Calculated properties

When ZrLa$_2$MgO$_6$ [#148] (+1.5% biaxial strain in the (0001) plane, other dimensions held) is calculated with r2SCAN+rVV10, the electron effective mass m* is 2.10 m_e.

When C$_4$Cl$_3$CoO$_4$Ge [#146] (at 2 GPa) is calculated with TASK, the electron effective mass m* is 2.54 m_e.

We ran vdW-DF on Ca$_5$B$_3$O$_9$F [#8] and found that its electron effective mass m* is 0.62 m_e.

We ran GGA-PBEsol on α-Zn2V2O7 [C2/c] (remark: doubtful) and found that its electron effective mass m* is 2.54 m_e.

We ran GGA-PBEsol on SrGaSiH [P3m1] (+1.2% biaxial strain in the (10-10) plane) (remark: doubtful: the gap is so narrow that the bands may be inverted) and found that its electron effective mass m* is 0.28 m_e.

We ran rev-vdW-DF2 on SnSi$_2$O$_6$ [#21] and found that its electron effective mass m* is 0.59 m_e.

We ran MGGAC on BiSr$_2$SbO$_4$BrCl [#6] (at 4 GPa) and found that its electron effective mass m* is 0.83 m_e.

We ran r2SCAN meta-GGA on CdPbSe$_2$ [#186] (-4.5% uniaxial strain along [11-20], other dimensions held) and found that its electron effective mass m* is 0.28 m_e.

When AlCa$_2$LiSe$_4$ [#82] is calculated with r2SCAN meta-GGA, the electron effective mass m* is 0.38 m_e.

We ran DFT-LDA on CaLiBi [P4/nmm] and found that its electron effective mass m* is 0.52 m_e.

We ran HSE06 hybrid DFT on Zn$_4$CdMgSe$_6$ [#156] and found that its electron effective mass m* is 0.14 m_e.

We ran GGA-PBEsol on Be$_2$Cd$_3$STe$_4$ [#8] and found that its electron effective mass m* is 0.14 m_e.